Calculated properties

Calculations on a short-circuited RuO2(100)/Hf0.5Zr0.5O2(001)/RuO2(100) capacitor with a polar Pca2_1 film and O-terminated electrodes (8 cation planes thick, ordered alloy, rutile RuO2 strained to fit the film, abrupt single-domain model, polarization counted from cubic fluorite, with 1/2 H added for each outermost cation at its top interface, polarized toward the top interface, at the interface that the polarization points away from) with r²SCAN+rVV10 (remark: not checked against measurements; an electrode reconstructed; the film reconstructed here) yield an areal density of O(film)–Ru(electrode) contacts of 7.6 per nm², a minimum d(O–Ru) across the interface (film O, electrode Ru) of 1.82 Å, a mean separation of film O and electrode Ru atoms in contact across the interface of 1.92 Å, an areal density of Hf(film)–O(electrode) contacts of 6.3 per nm², a minimum d(Hf–O) across the interface (film Hf, electrode O) of 2.12 Å and a mean separation of film Hf and electrode O atoms in contact across the interface of 2.35 Å.

With r²SCAN+rVV10, we obtain for a shorted SrRuO3(001)/PbTiO3(001)/SrRuO3(001) MFM stack (tetragonal P4mm ferroelectric, RuO2 electrode termination) (17 cation planes thick, ending in PbO, cubic perovskite SrRuO3 strained to fit the film, abrupt single-domain model, with La in place of all the outermost cations at its top interface, polarized away from the top interface, at the interface that the polarization points toward) (remark: not checked against measurements) an areal density of O(film)–Ru(electrode) contacts of 6.6 per nm², a minimum d(O–Ru) across the interface (film O, electrode Ru) of 2.13 Å, a mean separation of film O and electrode Ru atoms in contact across the interface of 2.13 Å, an areal density of Pb(film)–O(electrode) contacts of 26.6 per nm², a minimum d(Pb–O) across the interface (film Pb, electrode O) of 2.53 Å and a mean separation of film Pb and electrode O atoms in contact across the interface of 2.53 Å.

With r²SCAN+rVV10, we obtain for the Ru/o-HfO2/Ru stack in short circuit ((111)-oriented Pca2_1 film, (0001)-oriented metal) (6 cation planes thick, hcp Ru strained to fit the film, abrupt single-domain model, polarization counted from cubic fluorite, with 1/2 F added for each outermost cation at its top interface, polarized toward the top interface, at the interface that the polarization points away from) (remark: not checked against measurements) an areal density of O(film)–Ru(electrode) contacts of 11.1 per nm², a minimum d(O–Ru) across the interface (film O, electrode Ru) of 1.98 Å, a mean separation of film O and electrode Ru atoms in contact across the interface of 2.21 Å, an areal density of Hf(film)–Ru(electrode) contacts of 33.4 per nm², a minimum d(Hf–Ru) across the interface (film Hf, electrode Ru) of 2.98 Å and a mean separation of film Hf and electrode Ru atoms in contact across the interface of 3.44 Å.